Calculated properties

DFT (r2SCAN) run on B4 zinc monoxide, defect pair of a Cu-for-Zn substitution and an Al-for-Zn substitution, defect charge of 0 finished: Bader charge of Zn (one atom 2.8 Å from the defect's centre) = 1.28 e, Bader charge of O (one atom 3.4 Å from the defect's centre, the lower in value of 2 sorts there) = -1.44 e, Bader charge of O (one atom 3.4 Å from the defect's centre, the higher in value of 2 sorts there) = -1.24 e, Bader charge of Zn (one atom 3.5 Å from the defect's centre) = 1.27 e, Bader charge of Zn (one atom 4.0 Å from the defect's centre) = 1.26 e, Bader charge of Zn (one atom 4.1 Å from the defect's centre) = 1.27 e